CdSbP [R3m] was studied in DFT-PBEsol, where its calculated bandgap energy equals 0.00 eV. Ga2Se2S [I41md, no. 109] was studied in B3LYP, where its calculated bandgap energy equals 3.10 eV. SnPbSb2O4ICl [Cm, no. 8] (superlattice, 2/2 stacking) was studied in rMGGAC, where its calculated bandgap energy equals 2.31 eV. Within DFT-PBEsol, Ti2Co4CuRh [P4/mmm] (1 + 1 superlattice) is found to have a calculated bandgap energy of 0.00 eV.